Calculated properties

CuAgLi$_{4}$As$_{2}$ in R3m was studied in PET-OMat-S (machine-learned potential), where its ΔH$_{f}$ equals -0.47 eV per atom.